crystal  case  method  remark  energy to dissolve hexagonal La2O3 along with H2O in the host and precipitate monoclinic HfO2 [eV per La]
free-standing (101) slab of tetragonal (P42/nmc) HfO2 with 6 cation layers  indexed on a 3.6 × 3.6 × 5.2 Å cell, with 2 H2O taken up on each face, doped with 1 La for Hf and 1 interstitial H per 45 Å² cell, dopants in the middle layers  PBEsol on r²SCAN+rVV10 geometries  not checked against measurements  -0.030